DFT results

CCSD(T)//PBE0-D3(BJ) predicts that the gas-phase reaction P(NMe2)3 + NH3 → P(NH2)(NMe2)2 + HNMe2 (remark: not checked against measurements) has a ΔH_rxn at 298 K of 13.3 kJ mol⁻¹. RPBE//rev-vdW-DF2 gives Mo(NH)Br* + H* → Mo(NH)* + HBr* on the Mo/N-terminated β-Mo2N(001) surface (remark: this method puts whole depositions too far uphill; the program warned about an electronic state) a surface reaction energy ΔE, each adsorbate in its own cell of 2.73 eV. r²SCAN + defect scattering theory gives Rh on Au's site in Au [Fm-3m] a Δρ0/c in the dilute limit of 2.59 μΩ cm per at.%. r²SCAN+rVV10 predicts that the etch step *IrF2 + *F → IrF3(g) (the Ir is an adatom, and takes F from the terrace) on Ir(111) with 1.0 F/nm² on the terrace (in-plane supercell area: 1.02 nm2) (remark: the saddle may be that of another motion) has an atomic charge of the reacting F atom at the transition state from Bader analysis of -0.59 e. r²SCAN+rVV10 with HSE06 band edges predicts that interstitial Mo in zinc-blende InP [F-43m] (in the growth that favours it most, with chemical potentials relative to the elements of -0.74 eV for Mo) (remark: a lower state may be missing; an unsure finite-size correction; not checked against measurements) has a defect formation energy at the valence band maximum (q = +4) of 2.90 eV and a defect formation energy at the valence band maximum (q = +3) of 2.52 eV. PW6B95-D3(BJ)//ωB97X-D3(BJ) (ωB97X-V for some structures) gives the post-reaction complex of the ligand exchange RuF5 + AlH(CH3)2 → RuHF4 + Al(CH3)2F in the gas phase (on the quartet potential energy surface) (remark: not checked against measurements) a H(298 K) − ΣH(free reactants, 298 K) of -466.6 kJ mol⁻¹. LAK on r²SCAN geometries predicts that an O atom (neighbours Ga at 1.85 Å (which has 3 O), Ga at 1.86 Å (5 O), Zn at 2.00 Å (4 O); 2.99 Å from the defect) at an O vacancy (charge +1; the missing O was bonded to 1 In and 2 Ga; nearest metals Ga at 1.7 Å, In at 2.2 Å, Ga at 2.5 Å, Zn at 3.0 Å and Ga at 3.5 Å) in amorphous InGaZnO4 of low density (5.53 g/cm³) (remark: not checked against measurements; a learned potential made the glass; it may ionize in a larger cell; this form is never the stable one in HSE06) has a one-third of the trace of the ¹⁷O hyperfine tensor of -51.1 MHz, a principal value of A(¹⁷O) with the smallest magnitude of -40.2 MHz, an intermediate-magnitude ¹⁷O A-tensor principal component of -40.5 MHz and a largest-magnitude principal value of the ¹⁷O hyperfine tensor of -72.6 MHz. r²SCAN on r²SCAN+rVV10 geometries predicts that a Cl atom (bonded to Zr; one of 4 alike) of intact adsorbed ZrCl4 on a-SiO2 with OH coverage of 4.1 nm⁻² (adsorbed at a surface density of 0.69 × 10¹⁴ per cm²) (remark: one small patch, and a learned potential made the glass; the surface is metastable, as it has a lower form) has a Q_Bader of Cl (ground state) of -0.66 e, a Bader atomic charge q(Cl) in the core-hole final state, hole charge counted of 0.06 e, an increase in the adsorbate's Bader electron population with the core hole (an overestimate of the charge transfer) of 0.10 and a CLS_max − CLS_min for Cl 2p3/2 over like atoms (initial state) of 0.43 eV. ωB97M-V//r²SCAN+rVV10 gives the reaction Si2H6(g) → Si2H5* + H* (dissociative adsorption; Si2H5 goes to the Ge atom and H to the Si atom) at the two atoms of one dimer (bare Si and bare Ge) on Si(001)-(2×1):H surface, apart from the reacting sites (2.36 nm² simulation cell) (remark: r2SCAN+rVV10 missed its lab check on barriers) an Ea from the adsorbed state of 0.39 eV, an apparent barrier referenced to separated reactants of -0.24 eV, a reverse barrier of 2.21 eV and an overall energy barrier (largest rise from any state to a later one) of 0.39 eV. r²SCAN-D4//PBE0-D3(BJ) gives gaseous NiCl2(NH3) an energy of the broken-symmetry singlet relative to the triplet of 43.4 kJ mol⁻¹. PBEsol gives diffusion of the N_O-V_O complex in alpha-quartz germania [P3121] (path: the lowest for long-range travel, charge -1) (remark: not checked against measurements) an activation energy for migration of 2.91 eV. r2SCAN predicts that Ni diffusion via vacancies in ruthenium aluminide [Pm-3m] (on the Ru sublattice, in a pair with one Ru vacancy) has a QTAIM charge of Ni in the ground-state configuration of -1.12 e, a local magnetic moment on Ni in the most stable configuration of 0.0 Bohr magnetons, a relaxation volume in the lowest-energy state of -4.3 Å^3, a shortest Ni-Al distance in the lowest-energy state of 2.57 Å and a shortest Ni-Ru distance in the lowest-energy state of 2.92 Å. r²SCAN on PBEsol geometries predicts that randomly placed N atoms on C sites in TaC [Fm-3m] (5.8 per 100 lattice sites, or 12% of the C sites) has a N(EF) of 0.30 states/(eV atom). ωB97M-V/C-PCM//B3LYP-D4 gives the aqueous cleavage of the Si-O bond of Si(OSi(OH)3)(OH)2-OSi(OH)3 (a cluster model of SiO2) by F⁻ (1 M etchant, 3 more waters treated explicitly, associative channel) (remark: this method missed its lab check) a G_rel of the reactant complex (RC) at 25 °C, with the infinitely separated reactants set to zero of -18.9 kJ mol⁻¹, a Gibbs energy of activation Δ‡G for TS1 measured from the isolated reactants (formation of the Si-F bond, 25 °C) of 18.0 kJ mol⁻¹, a ΔG of the adduct intermediate with respect to the separate reactants at 25 °C of -6.3 kJ mol⁻¹, a Gibbs free energy of TS2 (Si–O bond cleavage) relative to the separated reactants at 25 °C of 32.5 kJ mol⁻¹ and a ΔG of the product complex vs. separated reactants (25 °C) of 6.1 kJ mol⁻¹. HSE06 on r²SCAN geometries predicts that an O vacancy (charge +1; the missing O was bonded to 2 In and 1 Ga; nearest metals In at 1.6 Å, In at 2.3 Å, Ga at 2.8 Å, Zn at 3.3 Å and Ga at 3.4 Å) in amorphous indium gallium zinc oxide with an atomic ratio of In:Ga:Zn = 1:3:2 (remark: not checked against measurements; a learned potential made the glass; this form is never the stable one in HSE06) has a root-mean-square width of the entire electron spin resonance spectrum arising from indium, gallium and hydrogen hyperfine interactions of 467.6 mT, a residual In, Ga and H hyperfine-induced ESR width without the dominant nucleus (SD of the full spectrum about its centre) of 44.0 mT and a spin participation ratio (as a fraction of a cell of about 170 atoms) of 0.030. r²SCAN+SOC predicts that Mo2SbS2 [P21/m] (geometry optimized at the r²SCAN level, axis convention b < a < c) has a ρλ (constant λ, from direction-averaged σ) of 28.0 ×10⁻¹⁶ Ω m².